Calculated properties

| Crystal | System | Theory | Remark | Activation barrier (from the adsorbed state) [eV] | Transition-state energy (relative to the separated reactants) [eV] | Reverse barrier [eV] |
|---|---|---|---|---|---|---|
| amorphous SiO2 with 4.1 OH per nm² | etch step (*O)2SiF2 + SF4(g) → (*O)SiF3 + *OSF3 (SF4 breaking the Si-O back bond; once the site has reacted with 1 HF), at the Si that starts bonded to F at 1.57, F at 1.58, O at 1.59 and O at 1.61 Å, whose 1.61 Å bond breaks, 1.45 nm² cell | HSE06-D3(BJ)//r²SCAN+rVV10 | r2SCAN+rVV10 missed its lab check on barriers; a higher saddle may lie on the way; a lower path may exist; one patch of a glass that a learned potential made; one site of one small amorphous model; the surface is metastable, as it has a lower form | 0.83 | 0.25 | 0.52 |